With r²SCAN+rVV10, we obtain for C26H46O4 (space group P-1) an elastic constant (C44) of 5.0 GPa, an elastic constant (C55) of 22.6 GPa, an elastic constant (C66) of 6.1 GPa, an elastic constant (C14) of -0.8 GPa, an elastic constant (C15) of 18.3 GPa and an elastic constant (C16) of -2.2 GPa.